WPt in Pmma by WC -> density of states N(E) averaged over approximately EF ± 0.4 eV 0.618 states/eV per atom